First-principles data

Si(OEt)4 adsorbed on θ-TaN(0001), with a full layer of NH in the places of the next N (coverage 1.12 per nm², intact) was studied in rev-vdW-DF2 (remark: not checked against measurements; an idealized termination), where its adsorption energy, negative when adsorption is favourable equals -0.81 eV.
SiCl4 adsorbed on Ni-terminated δ-Ni2Si(100) (axes b < a < c) precovered with 22.9 Ni per nm² (1.05 nm² cell) was studied in RPBE//rev-vdW-DF2 (remark: the same calculation in rev-vdW-DF2 missed its lab check on clean surfaces), where its surface binding energy of the adsorbate, Eb (negative if bound) equals 0.14 eV and its E_ads − E_ads(clean surface), positive if weaker equals 0.05 eV.
Within rev-vdW-DF2, SiH2Cl2 adsorbed on the Ni/Si-terminated (111) surface of NiSi precovered with 1.9 dmap per nm² (1.54 nm² cell, dmap: 1-dimethylamino-2-propoxide) (remark: this method missed its lab check on clean surfaces; an adsorbed state may be short-lived; only a state on top of the layer, and a chemisorbed one may have been missed; the layer has a lower arrangement that the search missed) is found to have a surface binding energy of the adsorbate, Eb (negative if bound) of -0.32 eV.
BCl3 adsorbed on the clean Cu(110) surface (coverage 0.93 per nm², intact) was studied in rev-vdW-DF2 (remark: the same calculation in r2SCAN+rVV10 missed its lab check), where its adsorption energy, negative when adsorption is favourable equals -0.94 eV.
Within rev-vdW-DF2, CH3 adsorbed on a Ru(0001) slab already carrying 3.1 Me-amd per nm² (1.59 nm² cell, Me-amd: N,N'-dimethylacetamidinate) (remark: this method missed its lab check on clean surfaces) is found to have a surface binding energy of the adsorbate, Eb (negative if bound) of -1.89 eV.
Within r2SCAN+rVV10, SiH3(NMe2) adsorbed on α-cristobalite SiO2(101) with 4.9 Cl per nm² (coverage 0.61 per nm², intact) (remark: not checked against measurements) is found to have an adsorption energy, negative when adsorption is favourable of -0.36 eV.
Within r2SCAN+rVV10//rev-vdW-DF2, Al(CH3CH(CH2)CH3)3 adsorbed on Al-terminated θ-CuAl2(001) precovered with 1.6 dmap per nm² (1.83 nm² cell, dmap: 1-dimethylamino-2-propoxide) (remark: the same calculation in rev-vdW-DF2 missed its lab check on clean surfaces; the layer rearranges into a higher form than its reference, and a lower one may exist; an adsorbed state may be short-lived; it may split as it lands) is found to have a surface binding energy of the adsorbate, Eb (negative if bound) of -0.98 eV and an E_ads − E_ads(clean surface), positive if weaker of 0.40 eV.
Within ωB97M-V//r2SCAN+rVV10, EtOH adsorbed on bare α-Al2O3(1-102) (coverage 0.82 per nm², intact) is found to have an adsorption energy, negative when adsorption is favourable of -1.93 eV.
Within ωB97M-V//r2SCAN+rVV10, octafluorocyclobutane adsorbed on hydroxylated bixbyite In2O3(111), with 3.4 bridging OH per nm² (coverage 0.56 per nm², intact) (remark: not checked against measurements) is found to have an adsorption energy, negative when adsorption is favourable of -0.54 eV.
Within optB88-vdW//rev-vdW-DF2, Al(CH3)3 adsorbed on Mo(110) already carrying 10.7 O adatoms per square nanometre (1.12 nm² cell) (remark: the same calculation in rev-vdW-DF2 missed its lab check on clean surfaces; an adsorbed state may be short-lived; it may split as it lands; the layer has a lower arrangement that the search missed) is found to have a surface binding energy of the adsorbate, Eb (negative if bound) of -1.69 eV.
AlH3(N(CH3)3) adsorbed on Al/Sc-terminated Al3Sc(111) precovered with 2.5 (MeCp) per nm² (2.03 nm² cell) was studied in rev-vdW-DF2 (remark: this method missed its lab check on clean surfaces; the surface itself rearranges; the layer rearranges into a higher form than its reference, and a lower one may exist; it may split as it lands; may include a further rebuilding of the surface), where its surface binding energy of the adsorbate, Eb (negative if bound) equals -0.87 eV.
Within r2SCAN+rVV10, ZrCp(NMe2)3 adsorbed on the bare Ta(110) surface (coverage 0.81 per nm², intact) (remark: this method missed its lab check; partly dissociated, with a bond stretched by over 18%; at best metastable, as a reacted form is lower in r2SCAN+rVV10) is found to have an adsorption energy, negative when adsorption is favourable of -4.71 eV.
Within rev-vdW-DF2//r2SCAN+rVV10, adsorption of RuO4 on fluorinated anatase TiO2(101) bearing 5.2 terminal and 5.2 bridging F per nm² (coverage 0.86 per nm², intact) (remark: not checked against measurements) is found to have an adsorption energy, negative when adsorption is favourable of -0.22 eV.
Co(CO)3(NO) adsorbed on TiN(111) with a full monolayer of NH at the next N lattice sites (coverage 1.08 per nm², intact) was studied in rev-vdW-DF2 (remark: not checked against measurements; an idealized termination), where its adsorption energy, negative when adsorption is favourable equals -0.47 eV.
O2 adsorbed on zinc-blende ZnS(110), with one H2S for each top Zn, a third of them split into SH and H (coverage 0.82 per nm², intact) was studied in rev-vdW-DF2//r2SCAN+rVV10 (remark: not checked against measurements; at best metastable, as a reacted form is lower in r2SCAN+rVV10), where its adsorption energy, negative when adsorption is favourable equals -0.12 eV.
WF6/4H-SiC(11-20) (bare) (coverage 0.93 per nm², intact) was studied in rev-vdW-DF2//r2SCAN+rVV10 (remark: the same calculation in r2SCAN+rVV10 missed its lab check; partly dissociated, with a bond stretched by over 18%; the gap nearly closes, so it's sensitive to the cell and method; at best metastable, as a reacted form is lower in r2SCAN+rVV10), where its adsorption energy, negative when adsorption is favourable equals -2.43 eV.
Within ωB97M-V//r2SCAN+rVV10, SiMe3(NMe2) adsorbed on bare GaSb(110) (coverage 0.63 per nm², intact) (remark: the same calculation in r2SCAN+rVV10 missed its lab check) is found to have an adsorption energy, negative when adsorption is favourable of -1.21 eV.
Within optB88-vdW//rev-vdW-DF2, Mo((CH3)3CN)2(N(CH3)2)2 adsorbed on Si-terminated tetragonal MoSi2(112) precovered with 4.8 H per nm² (1.65 nm² cell) (remark: the same calculation in rev-vdW-DF2 missed its lab check on clean surfaces) is found to have a surface binding energy of the adsorbate, Eb (negative if bound) of -2.98 eV and an E_ads − E_ads(clean surface), positive if weaker of 0.27 eV.
Within RPBE-D3//r2SCAN+rVV10, H2O2 on an initially clean (111) surface of Cu2O (coverage 0.81 per nm², intact) (remark: at best metastable, as a reacted form is lower in r2SCAN+rVV10) is found to have an adsorption energy, negative when adsorption is favourable of -1.07 eV.
Within rev-vdW-DF2//r2SCAN+rVV10, SiH2Cl2 on an AlN(0001) slab with OH on three out of four top Al atoms and H2O on the others (coverage 1.00 per nm², intact) (remark: not checked against measurements; the slab has an unscreened polarization field; the surface is metastable, as it has a lower form; at best metastable, as a reacted form is lower in r2SCAN+rVV10; a bond of the surface opens) is found to have an adsorption energy, negative when adsorption is favourable of -0.54 eV.
Within ωB97M-V//r2SCAN+rVV10, GaMe3 adsorbed on amorphous Si3N4 with 4.3 F and 4.3 NH per nm² (coverage 0.86 per nm², intact) (remark: not checked against measurements; one small patch, and a learned potential made the glass; the surface is metastable, as it has a lower form) is found to have an adsorption energy, negative when adsorption is favourable of -0.78 eV.
Within rev-vdW-DF2, surface-bound Al(CH3)F2 on aluminum-terminated Ni2Al3(10-11) (remark: this method missed its lab check) is found to have a surface binding energy of the adsorbate, Eb (negative if bound) of -2.33 eV and an E_f (vs. Al(s), CH4(g), HF(g), H2(g)) of -4.38 eV.
Within r2SCAN+rVV10//rev-vdW-DF2, Ir(acac)3 on Ir(111) with 15.5 preadsorbed Zn atoms per nm² (1.61 nm² cell, acac: acetylacetonate) (remark: the same calculation in rev-vdW-DF2 missed its lab check on clean surfaces) is found to have a surface binding energy of the adsorbate, Eb (negative if bound) of -0.64 eV.
Within rev-vdW-DF2, RhH(PF3)4 on CO/Rh(111) at a precoverage of 5.7 CO/nm² (1.57 nm² cell) (remark: this method missed its lab check on clean surfaces) is found to have a surface binding energy of the adsorbate, Eb (negative if bound) of -1.10 eV.
aniline adsorbed on GaN(10-10), with one OH on each top Ga and one H on each top N (coverage 1.01 per nm², intact) was studied in rev-vdW-DF2//r2SCAN+rVV10 (remark: not checked against measurements), where its adsorption energy, negative when adsorption is favourable equals -0.70 eV.
CoCl2 adsorbed on Co/Si-terminated CoSi(100) precovered with 3.4 N(CH3)2 per nm² (1.17 nm² cell) was studied in r2SCAN+rVV10//rev-vdW-DF2 (remark: the same calculation in rev-vdW-DF2 missed its lab check on clean surfaces; the energy of spin polarization is rev-vdW-DF2's; the slab's lower magnetic state isn't used), where its surface binding energy of the adsorbate, Eb (negative if bound) equals -2.91 eV and its E_ads − E_ads(clean surface), positive if weaker equals 0.53 eV.
Al(CH3)2Cl on Al/Co-terminated CoAl(110) with 6.6 preadsorbed CH3 per nm² (0.91 nm² cell) was studied in rev-vdW-DF2 (remark: this method missed its lab check on clean surfaces; the layer rearranges into a higher form than its reference, and a lower one may exist; an adsorbed state may be short-lived), where its surface binding energy of the adsorbate, Eb (negative if bound) equals -0.56 eV.
Within r2SCAN+rVV10//rev-vdW-DF2, adsorbed MoI4 on Si-terminated Mo3Si(110) carrying 14.8 pre-adsorbed H per nm² (1.35 nm² cell) (remark: the same calculation in rev-vdW-DF2 missed its lab check on clean surfaces; the layer rearranges into a higher form than its reference, and a lower one may exist; an adsorbed state may be short-lived) is found to have a surface binding energy of the adsorbate, Eb (negative if bound) of -3.33 eV.
SF6 on hydroxylated β-phase Ga2O3(010), 5.8 terminal and 5.8 bridging OH per nm² (coverage 0.73 per nm², intact) was studied in rev-vdW-DF2//r2SCAN+rVV10 (remark: not checked against measurements), where its adsorption energy, negative when adsorption is favourable equals -0.23 eV.
Ti(N(CH3)2)4 adsorbed on Si/Ti-terminated Ti5Si3(0001) was studied in optB88-vdW//rev-vdW-DF2 (remark: the same calculation in rev-vdW-DF2 missed its lab check), where its surface binding energy of the adsorbate, Eb (negative if bound) equals -3.38 eV and its E_f (vs. Ti(s), CH4(g), NH3(g), H2(g)) equals 2.08 eV.
Within r2SCAN+rVV10//rev-vdW-DF2, Al(CH3)3(ads) on Al3Ta(110) (Al-term., 8.6 CH3O/nm² preadsorbed) (1.4 nm² cell) (remark: the same calculation in rev-vdW-DF2 missed its lab check on clean surfaces; an adsorbed state may be short-lived; the layer has a lower arrangement that the search missed) is found to have a surface binding energy of the adsorbate, Eb (negative if bound) of -0.52 eV.
EtOH adsorbed on bare amorphous HfO2 (coverage 0.84 per nm², intact) was studied in RPBE-D3//r2SCAN+rVV10 (remark: not checked against measurements; one small patch, and a learned potential made the glass; at best metastable, as a reacted form is lower in r2SCAN+rVV10), where its adsorption energy, negative when adsorption is favourable equals -1.61 eV.